DFT results

NiRu (101) surface (#123), 8.5 Å film | DFT (PBEsol) | density of states within about 0.2 eV of the Fermi level 1.524 states/eV per atom
NiFe2Ru (110) surface (#123), 8.4 Å film | DFT (PBEsol) (remark: doubtful: it includes the strain energy of another functional's geometry) | surface energy 2.63 J/m²
ZrHfN2O (#8) | DFT (PBEsol) | density 8.824 g/cm³ | mean distance to the nearest neighbour 2.106 Å | lattice constant a 13.49 Å | lattice constant b 3.266 Å | lattice constant c 8.167 Å | β of the conventional cell 100.0 °
Al2Ga2ZnPt (#160), point defect Pt_{Zn}^{×}, 24-atom cell | DFT (PBEsol) | mean outward shift of the defect site's first shell of neighbours -0.033 Å | largest shift of a host atom 0.057 Å
SnGeSb4Se4Te4 (Cm) | SevenNet-l3i5 (machine-learned potential) (remark: doubtful: it includes the strain energy of another functional's geometry) | energy of mixing from GeSb2Se2Te2 and SnSb2Se2Te2 in the R3m structure 0.285 meV/atom
ZnKP (#194), under -1% of biaxial strain in the (0001) plane | r2SCAN meta-GGA | calculated widest gap near the Fermi level 1.257 eV | calculated gap between filled and empty levels 1.257 eV
Zr2N (001) surface (#136), 8.2 Å film | DFT (PBEsol) | work function 3.12 eV
Al3Ni2Pt (#65) | SCAN | density of states within about 0.4 eV of the Fermi level 0.380 states/eV per atom
LaBa3As2 (100) surface (#71), 7.0 Å film | r2SCAN meta-GGA | surface energy 0.46 J/m²
rhombohedral Sb (R-3m), (11-20) surface, 4.4 Å film | r2SCAN meta-GGA | work function 4.46 eV [measured: Sb (rhombohedral, R-3m): work function 4.55 eV]
CrTiSb2 (11-20) surface (#164), 6.1 Å film | DFT (PBE) (remark: doubtful: it includes the strain energy of another functional's geometry) | surface energy 1.22 J/m²
AlSe (#12), sheet, 4 layers | r2SCAN+D4 | hole mass (harmonic mean over directions) 0.812 m_e